Simulation summary

Within vdW-DF2, CoCp2 adsorbed on bare Pt(111) (intact molecule, surface coverage 0.94 nm^-2) (remark: partly dissociated, with a bond stretched by over 18%) is found to have a shortest Co-Pt bond length between adsorbate and surface of 2.43 Å.